We ran PBEsol ΔSCF on r²SCAN+rVV10 geometries on a surface Cu atom (bonded to 9 Cu, and to Ti of the adsorbate; level with the adsorbate-free surface's top heavy atom; one of 3 alike) beside the adsorbed product of the step Ti(NMe2)4 → Ti(NMe2)3* + NMe2* on clean Cu(111) surface (areal coverage of 1.14 per square nanometer) (remark: its lab check passed, but had no case like this; the product may have lower forms) and found that its Cu 2p3/2 BE (vs. E_F, one-point calibration to experiment) is 932.64 eV and its Cu 2p3/2 chemical shift referenced to the substrate's own Cu 2p3/2 line is -0.17 eV.